Simulation summary

cubic NbRuSb(110)/polar orthorhombic ZrO2(110) by r2SCAN+rVV10 => work of separation 1.68 J/m², shortest distance across 1.94 Å, interface dipole 1.38 eV
tetragonal Nb5Se4(110)/rhombohedral Al2O3(01-12), lattice match 2 by r2SCAN+rVV10 (remark: this method failed a lab check: work of separation) => work of separation 0.797 J/m²